Computed values

| formula | space group | functional | remark | formation energy per atom [eV atom⁻¹] |
|---|---|---|---|---|
| Pb2Zn6Se4Te3S | Fmm2, orthorhombic | PET-OMat-S (machine-learned potential) | - | -0.51 |
| Sr3Cr2C8 | R-3m, rhombohedral | GGA-PBEsol | - | 0.56 |
| URu4B | P6/mmm, hexagonal | GGA-PBEsol | - | -0.04 |
| LuScSi2 | Amm2, orthorhombic | HSE | - | -0.87 |
| Ti2HfZrRh12 | I4/mmm, tetragonal | GGA-PBEsol | - | -0.67 |
| Pt3SeS5 | R3, rhombohedral | RPA@r2SCAN | - | -0.45 |
| C4H4I2ZnN2 | C2/c, monoclinic | rVV10 | - | -0.19 |
| CsHAs2MoO9 | P21/c, monoclinic | mBEEF | doubtful: it includes the strain energy of another functional's geometry | -1.73 |
| SrLa3Mg4 | I4/mmm, tetragonal | GGA-PBEsol | - | -0.07 |
| BiSbTe3 | C2/m, monoclinic | PET-OMAD-S (machine-learned potential) | - | -0.02 |
| Sn3S4Te2 | P3m1 | r2SCAN+D3(BJ) | - | -0.35 |
| CrPt6Bi | P4/mmm, tetragonal | PET-OMat-S (machine-learned potential) | - | -0.12 |